DFT results

Compound  System  Theory  Remark  BE(Si 2p3/2) relative to E_vac of the surface prior to adsorption (single-line experimental calibration) [eV]  Silicon 2p3/2 core-electron binding energy shift (ΔCEBE) from the same level in the substrate [eV]
H-covered Si(100)-p(2×1) with all dimers doubly occupied (one H per dimer Si)  surface Si atom (bonded to 3 Si, and to O and Ru of the adsorbate; 1.2 Å below the adsorbate-free surface's top heavy atom) beside reacted RuO4 (split into O2Ru (on Si) and 2 × O (on Si)), areal coverage of 0.85 per square nanometer  PBEsol ΔSCF on r2SCAN+rVV10 geometries  its lab check passed, but had no case like this; other products may be lower  104.84  0.85